Computed values

Cr$_2$OTeCl$_2$ in Pmmn, at a pressure of 1 GPa / DFT (PBEsol) / density of electronic states g(E) within roughly 0.4 eV on either side of the Fermi level 0.480 states/eV per atom / spin polarization near the Fermi level 88.49 % / maximum site-projected spin moment 3.802 μB
FeCrB$_2$ in Cmcm / DFT (PBEsol) / density of electronic states g(E) within roughly 0.4 eV on either side of the Fermi level 0.692 states/eV per atom / spin polarization near the Fermi level -18.77 % / maximum site-projected spin moment 1.576 μB